Calculations on aqueous [MoO3(C9H6NO)(OH)]²⁻ (distorted octahedral, singlet, ligand bound by 1 phenolic O and 1 ring N; ligand, in any protonation state: 8-hydroxyquinolinate) with ωB97M-V/SMD//B3LYP-D4 with no outer waters yield a Wiberg bond order from Mo to the ligand's phenolic O of 0.31, a WBI between Mo and the donor N atom in the ligand ring of 0.21, a lowest Mo–oxo Wiberg bond index of 1.41, a largest Wiberg index of the Mo–oxido bonds of 1.46 and a WBO(Mo–OH) of 0.44.